Computed values

According to ωB97M-V/C-PCM//B3LYP-D4, the bond-cleaving attack of HF, accompanied by H3PO4, on the Si–N bond of the Si3N4 cluster model Si(NH2)2(OH)-N(SiH3)2 in water (3 additional explicit water molecules, 1 M preassociated etchant, associative pathway) (remark: this method missed its lab check) has a Gibbs free energy of TS7 relative to separated reactants (Si–N cleavage, 25 °C) of -31.1 kJ/mol and a ΔG of the product complex vs. separated reactants (25 °C) of -87.0 kJ/mol.